Calculated properties

We ran PBE+D3(BJ) on a 2D sheet of TaWSe4 in C2/m (layer count 1) and found that its density of states within about 0.2 eV of the Fermi level is 0.562 states/eV per atom.
When the (001) face of Cu (10.7 Å thick layer) is calculated with PBE+D3(BJ), the density of states within about 0.2 eV of the Fermi level is 0.292 states/eV per atom.
When the (100) face of CuSn4AuBi4 in C2 (9.9 Å thick layer) is calculated with GGA-PBE, the density of states within about 0.2 eV of the Fermi level is 0.393 states/eV per atom.
We ran RPBE on ZrTiSi2 in Pmn21 and found that its density of states within about 0.2 eV of the Fermi level is 0.296 states/eV per atom.
When the (110) face of L21 AuAgZn2 (6.6 Å thick layer) is calculated with GGA-PBEsol, the density of states within about 0.2 eV of the Fermi level is 0.367 states/eV per atom.
We ran GGA-PBEsol on the (101) face of tetragonal WSi2 in I4/mmm (14.8 Å thick layer) and found that its density of states within about 0.2 eV of the Fermi level is 0.370 states/eV per atom.
When the (10-10) surface of ZrTi2N3 in P-3m1 (10.6 Å film) is calculated with r²SCAN, the density of states within about 0.2 eV of the Fermi level is 0.438 states/eV per atom.
We ran revPBE on a film with its surfaces parallel to the (001) planes of NiB (thickness: approx. 9 Å) and found that its density of states within about 0.2 eV of the Fermi level is 0.294 states/eV per atom.
We ran GGA-PBEsol on the (11-20) face of L11 NiCu (7.4 Å thick layer) and found that its density of states within about 0.2 eV of the Fermi level is 1.220 states/eV per atom.
When the (110) face of L21 TiCo2Mn (4.1 Å thick layer) is calculated with r²SCAN (remark: doubtful), the density of states within about 0.2 eV of the Fermi level is 0.931 states/eV per atom, the spin polarisation near the Fermi level is -48.38 % and the largest spin moment on one atom is 3.633 μB.
We ran DFT-LDA on the (100) surface of TaNbN in P4/nmm (6.2 Å film) and found that its density of states within about 0.2 eV of the Fermi level is 0.814 states/eV per atom.
We ran GGA-PBE on the (100) face of CaGa in Cmcm (3.9 Å thick layer) and found that its density of states within about 0.2 eV of the Fermi level is 0.505 states/eV per atom.